Simulation summary

When a neutral C interstitial in MgAg2Sn (space group P4/mmm) (32-atom cell, from the pure elements) is calculated with r2SCAN, the formation enthalpy is 3.40 eV. We ran r2SCAN on a neutral antimony monovacancy (V_Sb) (site 1 of 2) in Sc4Sb2PS (space group P2/m) (32-atom supercell, referenced to the pure elements) and found that its formation enthalpy is 2.68 eV. When a neutral indium-on-scandium antisite (In_Sc) (site 2 of 2) in GaIn3Sc2N6 (space group Pm) (24-atom supercell, referenced to the pure elements) is calculated with PBEsol, the formation enthalpy is 4.33 eV. When a neutral nickel-on-indium antisite (Ni_In) in InAu2Ni (space group P4/mmm) (32-atom supercell, referenced to the pure elements) is calculated with LDA (remark: doubtful: it includes the strain energy of another functional's geometry), the formation enthalpy is 1.18 eV. We ran r2SCAN on a neutral platinum monovacancy (V_Pt) (site 1 of 4) in Al2Pt9Mg (space group P4/mmm) (48-atom supercell, referenced to the pure elements) and found that its formation enthalpy is 1.90 eV. When a neutral oxygen monovacancy (V_O) (site 1 of 2) in Cr2YSrO8 (space group I-4m2) (36-atom supercell, referenced to the pure elements) is calculated with HSE06 (remark: doubtful: it includes the strain energy of another functional's geometry), the formation enthalpy is 2.91 eV. When a neutral iridium monovacancy (V_Ir) in B2 IrSc (32-site supercell, μ_Ir at the Ir-rich limit) is calculated with BEEF-vdW, the formation enthalpy is 2.11 eV. We ran PBEsol on a neutral zinc monovacancy (V_Zn) (site 1 of 7) in Zn7MgO8 (space group Cm) (32-atom supercell, referenced to the pure elements) and found that its formation enthalpy is 5.60 eV.